Calculated properties

Compound, Space group, Case, Functional, Remark, Result
the aqueous reaction SiF3(N(CH3)2) + H3PO4 → CH3(NHCH3) + SiF3(OP(O)(OH)2), -, "undissociated molecules at 1 mol/L in pure water, no explicit solvent", r2SCAN-D4/SMD//B3LYP-D4, checked against only a few measurements, Gibbs free energy of reaction at 25 °C -27.3 kJ mol⁻¹
"loss of one H atom from adsorbed RuH2 to the Al/Ru-terminated RuAl(110) surface, leaving RuH* and H*", -, -, RPBE//rev-vdW-DF2, this method puts whole depositions too far uphill, energy of reaction with all species adsorbed separately -0.28 eV
amorphous oxide with a metal composition of In:Ga:Zn = 2:1:3, -, "Zn atom (bonded to 4 O; 3.79 Å from the defect) at an O vacancy (charge +2; the missing O was bonded to 3 In and 1 Zn; nearest metals In at 2.3 Å, In at 2.3 Å, In at 2.4 Å, Zn at 2.8 Å and Zn at 3.3 Å)", LAK on r2SCAN geometries, such values missed their lab check; a learned potential made the glass, C_Q(⁶⁷Zn) 19.6 MHz
iridium monosilicide (IrSi), Pnma, "freestanding [001]-oriented nanowire, 1.07 nm in diameter,, wire stoichiometry Ir20Si20, 40-atom 1D unit cell, axial current, 300 K, resolved by projection on spheres around the atoms", DFT (r2SCAN), -, fraction of the ballistic conductance carried by undercoordinated atoms 69.0 %